zinc-blende InP (space group F-43m), B on In's site next to interstitial H, charge -1, C3v symmetry, local vibrational mode: the 3rd highest of 7 found about its light atoms, 2-fold degenerate / DFT (r2SCAN) (remark: the defect has a further local mode, which wasn't calculated) / fraction of the mode's kinetic energy localized on the defect's B atom 0.81 / kinetic energy fraction of the mode localised on the largest contributor of the 3 P neighbours at 2.07 Å from the defect B 0.06 / squared amplitude of the normalized mass-weighted eigenvector on a P atom 2.07 Å from the defect B, 2nd largest of 3 such values 0.06 / 3rd highest kinetic energy distribution (KED) fraction among the 3 phosphorus atoms 2.07 Å from the defect's boron 0.06
wurtzite GaN (space group P63mc), B on Ga's site next to a vacancy of Ga, charge -1, C1 symmetry, local vibrational mode: the 2nd highest of 6 found about its light atoms / DFT (r2SCAN) (remark: may lie within the host's longitudinal optical band) / mode KE fraction on one nearby N 0.33 / fraction of the mode's kinetic energy localized on the defect's B atom 0.20 / fractional contribution to the kinetic energy of the mode from one nitrogen atom located 1.59 Å from the defect boron 0.07 / fractional contribution to the kinetic energy of the mode from one nitrogen atom located 1.66 Å from the defect boron 0.07 / fractional contribution to the kinetic energy of the mode from one nitrogen atom located 1.64 Å from the defect boron 0.04 / fractional contribution to the kinetic energy of the mode from one nitrogen atom located 1.68 Å from the defect boron 0.02
wurtzite ZnO (space group P63mc), N on O's site next to Si on Zn's site, charge +1, Cs symmetry, local vibrational mode: the 10th highest of 10, in a phonon gap / DFT (r2SCAN) / kinetic energy fraction of the mode localized on a Zn neighbor at 1.98 Å from the defect N 0.07 / fraction of the mode's kinetic energy localized on the defect's N atom 0.06
hexagonal La2O3, Y replacing La complexed with interstitial O (Y_{La}–O_{i}), charge +2, at a 4-fold site of O, C1 symmetry, local vibrational mode: the highest of 2 / DFT (r2SCAN) (remark: the structure may be metastable in r2SCAN) / kinetic energy distribution (KED) fraction of the mode for O at 1.47 Å from the defect O (higher-share atom of 2) 0.31 / kinetic energy distribution (KED) fraction for one of the two O atoms in the defect 0.31 / fraction of the mode's kinetic energy on an O atom 1.47 Å from the defect O (smaller fraction of 2 such atoms) 0.19 / fraction of the mode's kinetic energy on the other of the two defect O atoms 0.19 / inclination to the c axis of the motion of one atom of the defect's oxygen pair 56 deg
HfO2 (space group Pca21), Mg on Hf's site next to N on O's site, charge +2, at a 3-fold site of O, C1 symmetry, local vibrational mode: the highest of 2 / DFT (r2SCAN) / fraction of the mode's kinetic energy localized on the defect's N atom 0.60 / fractional contribution to the kinetic energy of the mode from one oxygen atom located 1.35 Å from the defect nitrogen 0.25 / fractional contribution to the kinetic energy of the mode from one oxygen atom located 1.37 Å from the defect nitrogen 0.14
4H-SiC (space group P63mc), C-on-Si antisite complexed with vanadium replacing Si, 4H polytype, charge +1, Cs symmetry, local vibrational mode: the 5th highest of 6 found about its light atoms, mostly of atoms other than the defect's C, in a phonon gap / DFT (r2SCAN) (remark: the defect has a further local mode, which wasn't calculated) / mode KE fraction on C at 1.67 Å from the defect C (maximum over 2 such atoms) 0.38 / squared amplitude of the mode's normalized mass-weighted eigenvector on one C atom 1.68 Å from the defect's C 0.24 / mode localisation by kinetic energy fraction on the more weakly participating of 2 C neighbours 1.67 Å from the defect's C 0.10 / squared amplitude of the mode's normalized mass-weighted eigenvector on one C atom 1.66 Å from the defect's C 0.02
HfSiO4 (space group I41/amd), P on Si's site next to Si on Hf's site, charge +1, Cs symmetry, local vibrational mode: the 2nd highest of 2 / DFT (r2SCAN) (remark: the structure may be metastable in r2SCAN; may lie within the host's longitudinal optical band) / proportion of the vibrational mode's kinetic energy carried by an O neighbour 1.51 Å away from the P of the defect (greater share of 2 such neighbours) 0.26 / mode kinetic energy fraction on O at 1.51 Å from the defect P atom (lower value of 2 such neighbors) 0.26 / fraction of the mode's kinetic energy localized on the defect's P atom 0.23 / angle between the c axis and the displacement of the defect P atom 2 deg
alpha-quartz GeO2 (space group P3121), Si replacing Ge complexed with Y replacing Ge (Si_{Ge}–Y_{Ge}), charge -1, C1 symmetry, local vibrational mode: the 4th highest of 7, in a phonon gap / DFT (r2SCAN) (remark: the structure may be metastable in r2SCAN; may lie within the host's longitudinal optical band) / fraction of the mode's kinetic energy on a nearby Ge atom (smaller contribution of 2 such atoms) 0.02 / angle between the c axis and the displacement of the defect Si atom 69 deg
bixbyite In2O3 (space group Ia-3), F replacing O complexed with Si replacing In (F_{O}–Si_{In}), charge +2, C1 symmetry, local vibrational mode: the 5th highest of 5, in a phonon gap / DFT (r2SCAN) (remark: may lie within the host's longitudinal optical band) / mode kinetic energy fraction on O at 1.70 Å from the defect Si atom (lower value of 2 such neighbors) 0.03 / angular deviation from ⟨100⟩ of the motion of the fluorine atom in the defect 13 deg
α-Al2O3 (space group R-3c), C replacing Al complexed with Cl replacing O (C_{Al}–Cl_{O}), charge 0, C1 symmetry, local vibrational mode: the 2nd highest of 2, an asymmetric O-C-O stretch / DFT (r2SCAN) / fraction of the mode's kinetic energy localized on the defect's C atom 0.54 / fractional contribution to the kinetic energy of the mode from one oxygen atom located 1.41 Å from the defect carbon 0.18 / fractional contribution to the kinetic energy of the mode from one oxygen atom located 1.38 Å from the defect carbon 0.05 / angle between the c axis and the displacement of the defect C atom 71 deg
GaP, Si replacing Ga complexed with Zn replacing Ga (Si_{Ga}–Zn_{Ga}), charge 0, Cs symmetry, local vibrational mode: the highest of 3, mainly a stretch of P-Si / DFT (r2SCAN) / fraction of the mode's kinetic energy localized on the defect's Si atom 0.56 / kinetic energy fraction of the mode localized on a P neighbor at 2.26 Å from the defect Si 0.29 / kinetic energy fraction of the mode localised on the largest contributor of the 3 P neighbours at 2.29 Å from the defect Si 0.07 / squared amplitude of the normalized mass-weighted eigenvector on a P atom 2.29 Å from the defect Si, 2nd largest of 3 such values 0.02 / 3rd highest kinetic energy distribution (KED) fraction among the 3 phosphorus atoms 2.29 Å from the defect's silicon 0.02 / angular deviation from ⟨111⟩ of the motion of the silicon atom in the defect 12 deg
zinc-blende GaAs (space group F-43m), N on As's site next to a vacancy of As, charge +1, C1 symmetry, local vibrational mode: the 2nd highest of 3 / DFT (r2SCAN) (remark: the cell may be too small) / fraction of the mode's kinetic energy localized on the defect's N atom 0.94 / angular deviation from ⟨110⟩ of the motion of the nitrogen atom in the defect 2 deg